Simulation summary

## α-Ta (110)/tetragonal CoPt (100) stack
r²SCAN+rVV10 results
work of separation (WoS): 5.70 J/m^2
smallest cross-interface atomic separation: 2.61 Å
contact potential difference Φ(Ta) − Φ(CoPt): 0.27 eV

## Pm-3m CsAu(110) on I-42m Cu2CdSiTe4(001)
r²SCAN+rVV10 results
work of separation (WoS): 0.63 J/m^2
smallest cross-interface atomic separation: 2.51 Å
interface dipole (ID): -1.51 eV